[DFT-HSE06] VSn [I4/mmm], (001) surface, 7.4 Å film (remark: doubtful: it includes the strain energy of another functional's geometry): surface energy σ = 0.7 J m-2
[DFT-r2SCAN] ScTiPd6 [P4/mmm], Co substituting for Pd (next to 8 Pd and 4 Ti), 1 in 24: lattice constant a = 3.936 Å, c = 7.803 Å, average of the 12 shortest interatomic distances from the doping site = 2.717 Å, relative variation of the volume per atom = -0.602 %
[DFT-r2SCAN] monoclinic Ca₃Ag₂Al₉ [C2/m, monoclinic], neutral Ca-site vacancy (12-fold site), 28-atom simulation cell: mean radial shift ⟨Δr⟩ of the defect's first neighbours (negative if inward) = -0.047 Å, maximum host-atom displacement = 0.089 Å
[PET-OMat-S (machine-learned potential)] SrCaGeS4 [Fdd2]: atomic volume = 27 A^3/atom